{"formula": "alpha-lead(IV) oxide", "sg": "#60", "xc": "HSE06 + SOC", "intrinsic c-axis conductivity per unit relaxation time (σc/τ) at T = 300 K [×10¹⁸ per Ω m s]": 0.028, "intrinsic c-axis conductivity per unit relaxation time (σc/τ) at T = 600 K [×10¹⁸ per Ω m s]": 0.80, "intrinsic c-axis conductivity per unit relaxation time (σc/τ) at T = 900 K [×10¹⁸ per Ω m s]": 3.0}